DFT results

Formula, Case, Theory, Remark, Initial-state chemical shift of the In 1s binding energy from its mean in the defect-free film [eV], "In 1s binding energy shift in the initial-state approximation, relative to the same atom without the defect [eV]"
amorphous InGaZnO4 (cooled at 3 K/ps), "In atom (bonded to 5 O; to 6 O without the defect; 2.27 Å from the defect) at an O vacancy (charge +2; the missing O was bonded to 3 In; nearest metals In at 2.3 Å, In at 2.6 Å, In at 2.7 Å, Ga at 2.8 Å and Ga at 3.1 Å)", r2SCAN, "not checked against measurements; a learned potential made the glass; without the cell's charged background, about 0.2 eV higher per unit of positive charge; with the core hole its sign may differ", 0.25, 0.74